Q: What does r²SCAN give for a neutral N-site vacancy (V_N) in CaCoN [#131] (N-rich chemical potentials)?
A: The energy of formation is 3.97 eV.

Q: What does HSE give for CrRhO3 [Pna21]?
A: The net spin moment is 0.60 μB per atom.

Task: estimate the r²SCAN result for Sr4Bi2O [#139].
Answer: mass density 5.88 g cm⁻³, ΔE vs. competing phases -65 meV per atom and cohesion energy 3.79 eV per atom

Task: estimate the r2SCAN+rVV10 result for RbKNa2Bi2Si2O7(CO3)2 [#2].
Answer: me* 1.10 m_0

Q: What does r²SCAN give for a He interstitial defect (He_i) in Sc6Ge2VS6 [#225]?
A: The binding energy of an extra helium atom to the host lattice is -0.34 eV, the change in cell volume induced by one extra helium atom is 2.5 Å3 and the change in total magnetization of the cell upon insertion of one He atom is 0.00 Bohr magnetons.

Q: What does r²SCAN give for Li2CdSiSe4 [#33]?
A: The mass density is 4.01 g cm⁻³, the ΔE vs. competing phases is -19 meV per atom and the cohesion energy is 3.35 eV per atom.

Q: What does r²SCAN give for Ti2TaC3 [#164]?
A: The net spin moment is 0.00 μB per atom.

Task: estimate the r²SCAN result for the (001) face of KAu3Ga4 [#123] (a different cut).
Answer: E_surf 0.56 J/m2

Q: What does r²SCAN give for Nb2WO8 [#59]?
A: The mass density is 5.37 g cm⁻³, the ΔE vs. competing phases is 10 meV per atom and the cohesion energy is 6.63 eV per atom.

Task: estimate the r2SCAN+rVV10 result for Mg4ON2 [#227].
Answer: formation energy per atom -1.44 eV per atom

Q: What does HSE give for Be3SeS2 [#26]?
A: The computed min. direct gap is 4.05 eV, the computed Eg (with SOC) is 3.78 eV, the mass density is 3.10 g cm⁻³ and the ΔE vs. competing phases is 23 meV per atom.

Q: What does r²SCAN give for Ti2SnO6 [P-31m]?
A: The optical dielectric constant calculated with r2SCAN is 5.65.